Q: What does HSE06 give for BiCs2F6Tl (space group R-3, rhombohedral)?
A: The theoretical least direct gap is 4.07 eV.